Computed values

Crystal, Symmetry, Theory, Atomic volume [Å^3/atom]
Au₁₀In₂Sr, Fmmm, r2SCAN meta-GGA, 20.2
Ti5WSn2, I4/mmm, r2SCAN meta-GGA, 17.6